Computed values

Crystal & Symmetry & System & Theory & Remark & Defect formation enthalpy ΔH$_{f}$ [eV] & measured \\
\hline
anatase HfO2 & I41/amd & neutral O vacancy, 30-atom cell, O-rich & SevenNet-0 (machine-learned potential) & - & 7.10 & - \\
Hf$_{3}$ZrO$_{8}$ & Amm2 & neutral O vacancy ($\mathrm{V_{O}}$) (site 2 of 6), 24-atom cell, from the pure elements & r2SCAN meta-GGA & doubtful: it includes the strain energy of another functional's geometry & 6.65 & - \\
In$_{2}$GaAl$_{2}$As$_{5}$ & Cm & neutral Ga-on-In antisite defect ($\mathrm{Ga_{In}}$) (site 2 of 2), 30-atom cell, from the pure elements & DFT (PBEsol) & - & -0.34 & - \\
calcium cyanamide (CaCN$_{2}$) & R-3m & neutral interstitial Cu ($\mathrm{Cu_{i}}$), 32-atom cell, from the pure elements & r2SCAN meta-GGA & - & 3.99 & - \\
GeSi$_{7}$ & R3m & neutral interstitial Li ($\mathrm{Li_{i}}$), 32-atom cell, Si-rich & DFT (PBEsol) & - & 0.16 & - \\
SnBiSbSe$_{4}$ & R3m & neutral Se-on-Sn antisite defect ($\mathrm{Se_{Sn}}$), 28-atom cell, from the pure elements & DFT-LDA & - & 1.63 & - \\
Ag$_{9}$In$_{2}$Sn & P2/m & neutral In vacancy ($\mathrm{V_{In}}$), 24-atom cell, from the pure elements & DFT (PBEsol) & - & 1.12 & - \\
ZrSiC$_{2}$ & P3m1 & neutral Zr vacancy ($\mathrm{V_{Zr}}$) (site 2 of 3), 36-atom cell, from the pure elements & r2SCAN+rVV10 & doubtful: it includes the strain energy of another functional's geometry & 8.30 & - \\
In2PAs & Pmm2 & neutral P vacancy (site 3 of 3), 24-atom cell, from the pure elements & SevenNet-l3i5 (machine-learned potential) & - & 1.91 & - \\
layered α-lithium aluminate & - & neutral Li vacancy ($\mathrm{V_{Li}}$), under -0.75% of biaxial strain in the (0001) plane ({111} on the underlying cubic axes), 28-atom cell, from the pure elements & DFT (PBEsol) & - & 5.02 & - \\
Li15Si4 & I-43d & neutral Si interstitial, 38-atom cell, Li-rich & r2SCAN meta-GGA & doubtful: it includes the strain energy of another functional's geometry & 1.38 & - \\
fcc cobalt & - & neutral vacancy ($\mathrm{V_{Co}}$), 27-atom cell, from the pure elements & DFT-LDA & doubtful: it includes the strain energy of another functional's geometry & 2.52 & Co (fcc, Fm-3m): vacancy formation energy = 1.25 eV (polycrystal, 833 to 1333 K, inferred from quenched-in internal friction, attribution to single vacancies uncertain, quenching) \\
Zn$_{2}$Hg$_{2}$S$_{3}$Se & Pmm2 & neutral S-on-Se antisite defect ($\mathrm{S_{Se}}$), 32-atom cell, from the pure elements & DFT (PBE) & - & -0.05 & - \\
LiC & Immm & neutral interstitial H ($\mathrm{H_{i}}$), under -1.2% of biaxial strain in the (001) plane, 32-atom cell, Li-rich & DFT (PBE) & doubtful: it includes the strain energy of another functional's geometry & 1.33 & - \\
WMoSe$_{4}$ & P-6m2 & neutral interstitial Li ($\mathrm{Li_{i}}$), 24-atom cell, from the pure elements & r2SCAN meta-GGA & doubtful: it includes the strain energy of another functional's geometry & -0.35 & - \\
GaAl$_{3}$N$_{4}$ & P-43m & neutral Al vacancy ($\mathrm{V_{Al}}$), 32-atom cell, from the pure elements & DFT (PBE) & doubtful: it includes the strain energy of another functional's geometry & 9.04 & - \\